Computed values

tetragonal MgZn₄Te₄S (space group I4̄)
functional: PBEsol
remark: without LO-TO splitting
top zone-centre optical mode: 284 cm-1

tetragonal HfPt₂Cu (space group P4/mmm)
functional: HSE06
remark: without LO-TO splitting
top zone-centre optical mode: 177 cm-1

monoclinic Cs₄AuI₂Cl (space group P2/m)
functional: PBEsol+D3
ΔEf: -1.6 eV/atom

hexagonal KCdSb (space group P6₃/mmc)
functional: PBEsol
remark: without LO-TO splitting
top zone-centre optical mode: 170 cm-1

As2O2Se (space group I4/mmm)
functional: r2SCAN
volume: 14 Å³ per atom

Ti2ZrVGe2 (space group P-4m2)
functional: r2SCAN
remark: without LO-TO splitting
top zone-centre optical mode: 329 cm-1

La4Cu3Ge (space group Pmm2), +1.6% biaxial strain in the (001) plane
functional: PBEsol
density of electronic states g(E) within roughly 0.2 eV on either side of the Fermi level: 1.129 states/eV per atom
strain energy: 1.328 meV atom⁻¹
average in-plane stress (tensile positive): 0.438 GPa

monoclinic Y₆CN₂O₃ (space group C2/m)
functional: HSE06
density of electronic states g(E) within roughly 0.4 eV on either side of the Fermi level: 0.173 states/eV per atom
alloy formation enthalpy from the R3̄m parent compounds Y₂NO and Y₂CO: -32.17 meV atom⁻¹

hexagonal ScZrSnN (space group P6₃mc)
functional: PBEsol
density of electronic states g(E) within roughly 0.2 eV on either side of the Fermi level: 0.401 states/eV per atom
G_Hill: 81.90 GPa
polycrystalline Young's modulus (Hill): 204.1 GPa
elastic constant C11: 233.4 GPa
elastic constant C12: 67.15 GPa
elastic constant C13: 92.51 GPa

rhombohedral InGa₅NP₄As (space group R3)
functional: WC
remark: doubtful: it includes the strain energy of another functional's geometry
ΔEf: -0.3 eV/atom

AlNO4 (space group I-4)
functional: HSE06@PBE
calculated minimum vertical band gap: 8.742 eV

rhombohedral PbBi₂S₄ (space group R3̄m), fixed CaBi₂S₄ cell
functional: mBEEF
calculated VBM–CBM gap: 1.1 eV

orthorhombic CSe₂ (space group C222₁)
functional: HSE06
calculated VBM–CBM gap: 1.6 eV

orthorhombic Rh₃NiGa₂ (space group Cmmm)
functional: PBEsol+SOC
calculated VBM–CBM gap: 0.0 eV

rhombohedral Ba₂LaNbO₆ (space group R3̄), ε_biax = +1.6% in the (0001) plane
functional: PBEsol
remark: without LO-TO splitting
top zone-centre optical mode: 734 cm-1

KTaO3 (space group Pm-3m), +2.4% uniaxial strain along [001]
functional: LAK
strain energy: 8.502 meV atom⁻¹
applied uniaxial stress (σ > 0 for tension): 8.897 GPa